First-principles data

bare (0001) surface of α-Al₂O₃, reaction Al* + BCl3(g) → [1 B in Al's place]* + AlCl3(g) at a top Al atom (originally bonded to 3 O), 1.37 nm^2 surface supercell | HSE06-D3(BJ)//r²SCAN+rVV10 (remark: not checked against measurements) | ΔE of the conversion reaction -1.45 eV
clean In₂O₃(111) slab with the bixbyite structure, reaction In* + 2 Zn(CH3)2(g) → [2 Zn in In's place, with 1 CH3 adsorbed]* + In(CH3)3(g) at a top In atom (originally bonded to 5 O), 1.78 nm^2 surface supercell | rev-vdW-DF2//r²SCAN+rVV10 (remark: not checked against measurements; a state may be metastable) | ΔE of the conversion reaction -0.25 eV
unmodified β-Ga₂O₃(010) surface, reaction Ga* + TiF4(g) → [1 Ti in Ga's place, with 1 F adsorbed]* + GaF3(g) at a top Ga atom (originally bonded to 3 O), 1.37 nm^2 surface supercell | rev-vdW-DF2//r²SCAN+rVV10 (remark: not checked against measurements; the surface is metastable, as it has a lower form) | ΔE of the conversion reaction 0.17 eV
MgO (100) surface, no adsorbates, reaction Mg* + Al(C2H5)3(g) → [1 Al in Mg's place, with 1 C2H5 adsorbed]* + Mg(C2H5)2(g) at a top Mg atom (originally bonded to 5 O), 1.41 nm^2 surface supercell | ωB97M-V//r²SCAN+rVV10 (remark: not checked against measurements) | ΔE of the conversion reaction 1.04 eV